BaSrNiWO6 (F-43m) was studied in r²SCAN+U, where its largest atomic moment equals 1.72 μB, its magnetisation equals 0.00 T and its lead of parallel spins over the best other order equals -13 meV per magnetic atom.